Formula  Symmetry  System  Functional  Remark  Result
Ir₂Pd₂CoNi₃Si₄  Fmm2  applied [010]–[100] shear of +1.5%  SevenNet-l3i5 (machine-learned potential)  -  energy relative to the unstrained cell 0.832 meV/atom; shear stress 1.388 GPa
tetragonal dimolybdenum boride  I4/mcm  uniaxial [001] strain of -0.5%  PET-OMAD-S (machine-learned potential)  -  energy relative to the unstrained cell 0.258 meV/atom; uniaxial stress, positive in tension -1.402 GPa
Co₂Fe₂Ni₃  Cm  -  r2SCAN  -  net magnetic moment 1.64 μB per atom
Co₂Ag₂Cu₃  R3m  -  EAM (force field)  -  elastic constant C44 32.19 GPa; Poisson's ratio (Hill average) 0.371; longitudinal speed of sound in a polycrystal 4.388 km/s; transverse speed of sound in a polycrystal 1.988 km/s; elastic Debye temperature 280.4 K
BaLi2Si  P63/mmc  -  TM  -  density of states within about 0.2 eV of the Fermi level 0.298 states/eV per atom
HfPtGe  Pnma  (010) in-plane biaxial strain of +1.5%  HSE12s  -  volume 17.0 Å³ per atom
InGaMgO₄  R3m  -  PBEsol  -  lattice constant a 3.345 Å; lattice constant c 25.30 Å; density 5.542 g/cm³; mean distance to the nearest neighbour 1.988 Å
Sn₄Si₃Ge  P3m1  (0001) in-plane biaxial strain of +1.5%  GFN1-xTB (tight binding)  -  volume 27.8 Å³ per atom
diaboleite (H₄Pb₂CuO₄Cl₂)  -  -  evGW@r2SCAN  -  computed band gap 4.14 eV
MnFeSn  Pnma  -  PBEsol  -  volume 14.5 Å³ per atom
Hf2WCr2Mo  C2/m  -  r2SCAN  -  volume 16.3 Å³ per atom
SnSbSe  Pnna  -  rev-vdW-DF2  -  formation energy -0.14 eV per atom
FeCoNi₂B₄  Pm  uniaxial [100] strain of +1.5%  MACE-MPA-0 (machine-learned potential)  -  volume 7.9 Å³ per atom
Co3Al2  R-3m  -  MACE-MPA-0 (machine-learned potential)  without LO-TO splitting  highest zone-center phonon frequency 349 cm⁻¹
MgTiPd₄  Cmmm  constrained to the MgTiAu₄ lattice  r2SCAN  -  mean distance to the nearest neighbour 2.781 Å; mean distance from the Pd site to its 10 nearest neighbours 2.844 Å
Mg4Ir4Ga2SiGe  I4mm  -  PET-OMat-S (machine-learned potential)  -  elastic constant C44 32.64 GPa; Poisson's ratio (Hill average) 0.305; longitudinal speed of sound in a polycrystal 4.448 km/s; transverse speed of sound in a polycrystal 2.355 km/s; elastic Debye temperature 301.7 K